Calculated properties

Compound; Method; Remark; Electronic energy of reaction [eV]; Gibbs reaction energy at 200 °C, all gases at 1 bar each [eV]; Gibbs reaction energy at 300 °C, all gases at 1 bar each [eV]; Gibbs reaction energy at 400 °C, all gases at 1 bar each [eV]
the reaction Mo(C6H6)(CO)3(g) + 3/2 H2O2(g) → Mo(s) + C6H6(g) + 3 CO2(g) + 3/2 H2(g); RPBE//rev-vdW-DF2; this method missed its lab check, putting depositions too far uphill; -5.45; -7.37; -7.70; -8.04